Calculated properties

compound & symmetry & case & theory & result \\
\hline
Cd2ZnS2Se & P3m1 & +6.75% shear strain between [0001] and [1-100] & GGA-PBE & E$_{strain}$ 5.920 meV/atom; τ$_{shear}$ 1.098 GPa \\
YSc$_{6}$N$_{7}$ & C2/m & biaxial ε$_{∥}$ = +1%, (010) plane & TPSS & E$_{strain}$ 2.685 meV/atom; mean in-plane stress (negative in compression) 4.406 GPa \\
AlB$_{5}$N$_{6}$ & P$\bar{6}$2m & biaxial ε$_{∥}$ = +1.5%, (0001) plane & PBE+D3(BJ) & E$_{strain}$ 12.04 meV/atom; mean in-plane stress (negative in compression) 14.12 GPa \\
TaNb$_{2}$Ru$_{9}$ & Cmmm & biaxial ε$_{∥}$ = -0.8%, (100) plane & PET-OMat-S (machine-learned potential) & E$_{strain}$ 2.743 meV/atom; mean in-plane stress (negative in compression) -3.806 GPa \\